## orthorhombic YPtGa4 [Cmcm]
r2SCAN meta-GGA results
elastic stiffness constant C11: 164 GPa
elastic stiffness constant C12: 60.2 GPa
elastic stiffness constant C13: 92.0 GPa
elastic stiffness constant C22: 206 GPa
elastic stiffness constant C23: 56.3 GPa
elastic stiffness constant C33: 134 GPa